Q: What does r2SCAN give for IrPdGe2Si2 in R-3m?
A: The density of states within about 0.2 eV of the Fermi energy is 0.235 states/eV per atom.

Task: estimate the PBEsol result for Sr2ZrTaO6 in Fm-3m.
Answer: density of states within about 0.2 eV of the Fermi energy 0.186 states/eV per atom, Hill shear modulus 82.21 GPa, Young's modulus (Voigt–Reuss–Hill average) 214.0 GPa, elastic stiffness constant C11 372.4 GPa, elastic stiffness constant C12 83.21 GPa and elastic stiffness constant C44 55.27 GPa

Q: What does PBEsol give for LaPt in P6₃/mmc, No. 194?
A: The density of states within about 0.2 eV of the Fermi energy is 0.546 states/eV per atom and the mean Fermi speed is 5.603 10⁵ m/s.

Q: What does TM give for IrS₂ in P4₂/mnm, No. 136?
A: The density of states within about 0.2 eV of the Fermi energy is 0.886 states/eV per atom.

Task: estimate the r2SCAN result for TaCrW2C3 in R3m (at 6 GPa).
Answer: density of states within about 0.2 eV of the Fermi energy 0.504 states/eV per atom

Task: estimate the PBEsol result for PdPt₂Ni₄ in C2/m, No. 12.
Answer: density of states within about 0.2 eV of the Fermi energy 1.560 states/eV per atom, spin polarization P close to the Fermi level -58.67 % and maximum local spin moment 0.745 μ_B

Task: estimate the rMS-RPBEl result for TiFeN in P4/nmm, No. 129.
Answer: density of states within about 0.2 eV of the Fermi energy 0.504 states/eV per atom, spin polarization P close to the Fermi level -23.95 % and maximum local spin moment 2.558 μ_B

Task: estimate the r²SCAN+SOC result for V2PdCu in P4/mmm.
Answer: density of states within about 0.2 eV of the Fermi energy 0.869 states/eV per atom and mean Fermi speed 3.240 10⁵ m/s

Task: estimate the HSE06 result for HgTlAsSe in R3m, No. 160.
Answer: density of states within about 0.2 eV of the Fermi energy 0.025 states/eV per atom

Q: What does r2SCAN give for NaTaF₃ in Imma, No. 74 (keeping the NaVF₃ lattice) (remark: doubtful: a missing or small moment may come from starting with too little spin, or none)?
A: The density of states within about 0.2 eV of the Fermi energy is 0.976 states/eV per atom.

Task: estimate the r2SCAN result for ZnSnS in P2₁/m, No. 11.
Answer: density of states within about 0.2 eV of the Fermi energy 0.191 states/eV per atom

Q: What does r2SCAN give for PrVOSe₂ in C2/m, No. 12 (-1.5% biaxial strain parallel to (001), zero out-of-plane strain)?
A: The density of states within about 0.2 eV of the Fermi energy is 0.258 states/eV per atom, the spin polarization P close to the Fermi level is 88.95 % and the maximum local spin moment is 1.895 μ_B.

Q: What does vdW-DF-cx give for Zr4TaN4 in I4/m (+1% biaxial strain in the (001) plane)?
A: The density of states within about 0.2 eV of the Fermi energy is 0.342 states/eV per atom.

Task: estimate the PBEsol result for CrGa in P4/nmm, No. 129.
Answer: density of states within about 0.2 eV of the Fermi energy 0.501 states/eV per atom, mean Fermi speed 3.613 10⁵ m/s, Hill shear modulus 82.37 GPa, Young's modulus (Voigt–Reuss–Hill average) 212.6 GPa, elastic stiffness constant C11 281.7 GPa and elastic stiffness constant C12 120.1 GPa

Task: estimate the r²SCAN+rVV10 result for Ti₄MnPd₃ in P4/mmm, No. 123 (remark: doubtful: the cells may be in different spin or electronic states, so their differences needn't come from the stated change).
Answer: density of states within about 0.2 eV of the Fermi energy 1.042 states/eV per atom

Q: What does rVV10 give for V₃HfCN₃ in P4/mmm, No. 123 (remark: doubtful)?
A: The density of states within about 0.2 eV of the Fermi energy is 0.805 states/eV per atom and the maximum local spin moment is 1.041 μ_B.